| formula | space group | method | bulk modulus B0 [GPa] |
|---|---|---|---|
| Ba2LaBiO6 | #12 | r2SCAN+rVV10 | 119 |
| Zn2TeS | P3m1 | r2SCAN+rVV10 | 62 |
| Zr6NiAl2 | #189 | DFT-r2SCAN | 109 |
| Li2HgSnSe4 | Pc | r2SCAN+rVV10 | 34 |
| Y2Ni12As7 | #174 | DFT-r2SCAN | 159 |
| BiHgO3 | R-3c | DFT-r2SCAN | 130 |
| MnFe6Ge6 | P6/mmm | DFT-r2SCAN | 125 |
| BaRu4Sn6 | #121 | DFT-r2SCAN | 113 |
| CsBiSiS4 | #14 | DFT-r2SCAN | 17 |
| Sr5Fe5O14 | #12 | DFT-r2SCAN | 150 |
| Y3GaSi3 | #63 | DFT-r2SCAN | 83 |
| NiAs-type CuSn | - | DFT-r2SCAN | 90 |